Calculated properties

* amorphous InGaZnO4, O atom (neighbours Ga at 1.87 Å (which has 4 O), Zn at 1.90 Å (3 O), Zn at 1.99 Å (4 O), In at 2.36 Å (5 O); 2.94 Å from the defect) at an O vacancy (charge +2; the missing O was bonded to 1 Ga and 2 Zn; nearest metals Zn at 2.6 Å, Zn at 2.8 Å, Zn at 2.9 Å, Ga at 2.9 Å and Ga at 3.5 Å), 1 eV broadening, energy scale calibrated to ZnO's measured peak: r2SCAN with half a core hole (remark: such values missed their lab check; a learned potential made the glass) O K-edge XANES onset energy at σ = 0.25 Mb 532.39 eV, normalized first moment of the O K-edge XAS spectrum over 528–548 eV 538.96 eV, 1st peak energy in O K-XANES (of 3 peaks) 534.7 eV, photon energy of O K-edge absorption peak 2 of 3 539.0 eV, O K-edge XANES peak position (peak 3 of 3) 541.1 eV